Computed values

With r2SCAN+rVV10, we obtain for an F atom (bonded to 3 Pd of the surface) of the adsorbed product of the step WF6 → WF5* + F* on clean Pd(111) (coverage 0.95 per nm²) (remark: the product may have lower forms) a bond length F-Pd (to the surface) of 2.22 Å and a height above the adsorbate-free surface's top heavy atom of 1.5 Å.